DFT results

Within r²SCAN+rVV10//rev-vdW-DF2, the reaction MoF6* → MoF5* + F* on Mo(321) precovered with 10.8 H per nm² (1.11 nm² cell) (remark: the same calculation in rev-vdW-DF2 missed its lab check on clean surfaces' barriers; further bonds break past the saddle) is found to have an energy of the transition state relative to the gas-phase reactant of -3.15 eV.